Simulation summary

## MgHg<sub>3</sub>S<sub>2</sub>Te<sub>2</sub> in Cm
HSE12+SOC results
remark: doubtful: the k-mesh, or the interpolation on it, may be too coarse
calculated band gap: 0.4 eV